Calculated properties

α-cristobalite SiO2(101) slab terminated with F at an areal density of 4.9 nm⁻², etch step (*O)3SiF + Cl(g) → (*O)2SiClF + *O• (Cl• breaking the Si-O back bond, from the Si side), 1.63 nm² cell
functional: HSE06-D3(BJ)//r²SCAN+rVV10 with a ωB97M-V cluster correction
remark: r2SCAN+rVV10 missed its lab check on barriers; a lower path may exist; semilocal DFT tends to lower or remove radicals' barriers; without the halogen atom's spin-orbit coupling
transition-state energy relative to the separated reactants: 1.59 eV

reaction MoH2Cp2* + O* → MoH2(Cp)* + cyclo[CH(O)CHCHCHCH]* on Mo(110)
functional: rev-vdW-DF2
Mo-C bond length in the transition state (breaking bond): 2.62 Å
forming C-O bond distance at the TS: 1.73 Å
rigid-slab imaginary frequency at the first-order saddle point, given as a positive number: 451 cm^-1
net charge on the adsorbate at the saddle point (Bader partitioning): -2.02 e
E_ZPE(TS) − E_ZPE(IS): -0.06 eV

amorphous 3:1:1 indium-gallium-zinc oxide, O atom (bonded to 3 In and 1 Zn; 2.95 Å from the defect) at an O vacancy holding one H (charge +1; as H on metal; the missing O was bonded to 2 In and 1 Zn; nearest metals In at 1.9 Å, In at 2.2 Å, Zn at 3.0 Å, Ga at 3.2 Å and In at 3.7 Å)
functional: r2SCAN
remark: not checked against measurements; a learned potential made the glass; includes a lasting rearrangement of the glass; without the cell's charged background, about 0.2 eV higher per unit of positive charge; with the core hole its sign may differ
initial-state O 1s binding energy relative to the average for oxygen in the defect-free film: 0.22 eV
initial-state O 1s core-level shift (CLS) from the same atom's binding energy in the pristine structure: -0.14 eV

adsorbate-free (111) surface of CoSi2 with Si/Co/Si as its top three atomic layers, Mo atom (bonded to 6 C, and to Si of the surface) of intact adsorbed Mo(CO)6, coverage 0.91 per nm²
functional: RPBE ΔSCF on r²SCAN+rVV10 geometries
remark: not checked against measurements; at best metastable, as a reacted form is lower; less sure for a transition metal in a compound
vacuum-referenced Mo 3d5/2 binding-energy shift from Mo bonded to 6 C in gas-phase molybdenum hexacarbonyl (using the adsorbate-free surface's work function): -1.01 eV

single S atom interacting with a perfect free-standing monolayer of 1H-WS2, at the transition state for passing through
functional: r²SCAN+rVV10
remark: bonds of the sheet break open; the guest pulls one of the sheet's atoms from its place; changing places with one of the sheet's atoms may be far easier; changing places with one of the sheet's atoms is probably far easier
perpendicular distance to the sheet mid-plane: 0.00 Å
Bader charge q on the S atom: -0.55 e
magnetic moment in the PAW sphere of S: 0.00 μB
shortest distance from the guest S to the sheet's S: 2.22 Å
minimum guest-to-sheet sulfur–tungsten distance r_min: 2.23 Å
maximum displacement d_max of any atom in the sheet: 0.76 Å

rutile TiO2 with 1 Al for Ti and 1 Ta for Ti in 8 formula units, lowest arrangement found, (110) film at +2% biaxial strain, space group P1, the ideal rutile cell's axes a ≤ b, single domain at 0 K and fixed strain
functional: LDA
remark: the same calculation in r2SCAN+rVV10 missed its lab check; for one orientation of the dopants; the cell is polar, so this may be a frozen ferroelectric's response; undoped rutile TiO2 comes out much too soft
isotropic average of the static dielectric tensor: 220
static ε_r perpendicular to the film surface: 206
static dielectric tensor component ε_aa: 184
zero-frequency dielectric constant for E ∥ b: 255
static permittivity parallel to the c axis: 220

extra Zn atom in phosphosilicate glass with one P to eight Si, charge +1, Fermi level at mid-gap, mean over cells' lowest sites
functional: DD-PBE0 on r²SCAN geometries
remark: not checked against measurements; the glass is a bond-switching model
insertion energy relative to an isolated Zn atom: -0.39 eV

H-containing amorphous SiBCN (8 at.% H, simulated as Si28B24N54C8H10), one H2 molecule, at one cell's bottleneck, in a ring of 3 Si, 4 B, 1 C and 6 N atoms, centred 1.54 Å from the nearest atom of the undisturbed glass, closest contact H to H 1.79 Å
functional: r²SCAN+rVV10
remark: not checked against measurements; the glass is a bond-switching model; for the intact gas, which may also react with the glass
permeation energy barrier ΔE_perm (top of the easiest pathway through the glass, with the free gas as zero): 0.60 eV
diffusion activation energy E_D (maximum along the most favourable pathway through the glass, measured from the most stable site): 0.77 eV
change in the permeation barrier due to zero-point motion: 0.15 eV

YAG (Y3Al5O12) (Ia-3d), Zr on Y's site
functional: DD-RSH-CAM
nearest-neighbour distance d_NN of Zr (neighbour: O), charge +1: 2.17 Å
displacement of Zr from the lattice site in charge state +1: 0.00 Å
nearest-neighbour distance d_NN of Zr (neighbour: O), charge 0: 2.26 Å
displacement of Zr from the lattice site in charge state 0: 0.00 Å
nearest-neighbour distance d_NN of Zr (neighbour: O), charge -1: 2.24 Å
displacement of Zr from the lattice site in charge state -1: 0.19 Å

amorphous 4:1:1 indium-gallium-zinc oxide, O atom (neighbours In at 2.16 Å (which has 6 O), In at 2.17 Å (6 O), In at 2.25 Å (5 O), In at 2.45 Å (6 O)), defect-free, quenched sample 3
functional: r2SCAN
remark: not checked against measurements; a learned potential made the glass
initial-state O 1s binding energy relative to the average for oxygen in the defect-free film: 0.08 eV

a free-standing (11-20) film of 11 cation layers cut from wurtzite (P63mc) GaN, bare
functional: r²SCAN+rVV10
remark: not checked against measurements
E_surf (mean of both faces): 2.2 J/m²
total energy with respect to the bulk wurtzite structure (space group P63mc): 355.9 meV per cation
absolute vacuum-level difference between the two surfaces: 0.00 eV

low-density a-InGaZnO4 (ρ = 5.53 g/cm³), O atom (of a hydroxyl; neighbours Ga at 1.86 Å (which has 4 O), Ga at 1.90 Å (4 O); H at 1.033 Å; 1.03 Å from the defect) at interstitial H (charge +1; as a hydroxyl; nearest metals Ga at 2.3 Å, Ga at 2.3 Å, Zn at 2.5 Å, In at 2.9 Å and In at 3.0 Å)
functional: r2SCAN
remark: not checked against measurements; a learned potential made the glass; includes a lasting rearrangement of the glass; without the cell's charged background, about 0.2 eV higher per unit of positive charge; with the core hole its sign may differ
initial-state O 1s binding energy relative to the average for oxygen in the defect-free film: 0.61 eV
initial-state O 1s core-level shift (CLS) from the same atom's binding energy in the pristine structure: 0.46 eV